Simulation summary

Task: estimate the r2SCAN+rVV10 result for Cs$_2$U$_2$ZrSe$_6$ (#12).
Answer: 6d-projected local density of states at the Fermi level per eV per uranium atom 0.050, 5f-projected local density of states at the Fermi level per eV per uranium atom 0.36, 4d-projected local density of states at the Fermi level per eV per zirconium atom 0.098 and 4p-projected local density of states at the Fermi level per eV per selenium atom 0.024

Task: estimate the r²SCAN result for BiCuSnS$_4$ (#74).
Answer: 6s-projected local density of states at the Fermi level per eV per bismuth atom 0.023, 6p-projected local density of states at the Fermi level per eV per bismuth atom 0.001, 3d-projected local density of states at the Fermi level per eV per copper atom 0.043, 5s-projected local density of states at the Fermi level per eV per tin atom 0.007, 5p-projected local density of states at the Fermi level per eV per tin atom 0.001 and 3p-projected local density of states at the Fermi level per eV per sulfur atom 0.035